crystal; case; method; remark; interaction energy (1.8 Å apart) [eV]; interaction energy (2 Å apart) [eV]; interaction energy (2.2 Å apart) [eV]; interaction energy (2.4 Å apart) [eV]
Sn–Ta pair (neutral atoms, isolated); zero of energy at infinitely separated atoms, lowest electronic state obtained; scalar-relativistic PBE0; "not checked against measurements; lacks spin-orbit coupling, which matters here"; 8.555; 2.168; -0.774; -1.940